Calculated properties

Within hybrid DFT (HSE06), Ru2BaBP (space group I4mm) is found to have a density of states within about 0.2 eV of the Fermi level of 0.163 states/eV per atom.

The (001) surface of Pd8AuZn2 (space group C2/m) (11.8 Å film) was studied in HSE12, where its work function equals 4.70 eV.

Within DFT-PBEsol, the neutral Te vacancy (next to 1 Cd and 3 Mg) in Cd3MgSTe3 (space group R3m) (32-atom supercell, referenced to the pure elements) is found to have a formation energy of 2.94 eV.

Zn incorporated on the Ga sublattice (site 2 of 3) in Ga8NiLa2 (space group Cmmm) (substituted fraction x = 1/24) was studied in DFT (r2SCAN) (remark: doubtful: the cells may differ in a second way, such as a distortion that only some of them made, so their differences needn't come from the stated change), where its substitution energy equals 0.19 eV.

Within DFT (LDA), the (110) surface of Ti3FeRh2 (space group P4/mmm) (6.2 Å film) (remark: doubtful) is found to have a density of states within about 0.2 eV of the Fermi level of 0.940 states/eV per atom.

A nanosheet of ordered In0.5Ga0.5Se (space group C2/m) (2 monolayers) was studied in SCAN+rVV10, where its electron affinity equals 4.25 eV.

the Fe2GdB2 (101) surface (space group I4/mmm) (film 10.0 angstroms in thickness) was studied in HSEsol, where its calculated band gap equals 0.00 eV.

Within DFT-PBEsol, Sc2MnGe2 (space group P4/mbm) (remark: not the ground state) is found to have a formation energy of -0.67 eV per atom.

Within hybrid DFT (HSE06), the CuY2Te (001) surface (space group Cmcm) (film 8.7 angstroms in thickness) is found to have a density of states within about 0.2 eV of the Fermi level of 0.571 states/eV per atom.

Within PET-OMat-S (machine-learned potential), Al incorporated on the Ge sublattice (site 2 of 3) in InPd3Sr2Ge4 (space group C222) (substituted fraction x = 1/12) is found to have a substitution energy of -0.30 eV.

A neutral Br vacancy in CsBeBr3 (space group R3m) (35-atom cell) was studied in hybrid DFT (HSE06), where its calculated widest gap near the Fermi level equals 2.651 eV, its calculated gap between filled and empty levels equals 2.341 eV, its net spin moment of the cell equals 1 μB and its largest spin moment on one atom equals 0.166 μB.

The (10-10) surface of FeGa2Al6 (space group P-62m) (12.1 Å film) was studied in DFT (LDA), where its density of states within about 0.2 eV of the Fermi level equals 0.412 states/eV per atom, its spin polarisation near the Fermi level equals 3.10 % and its largest spin moment on one atom equals 0.480 μB.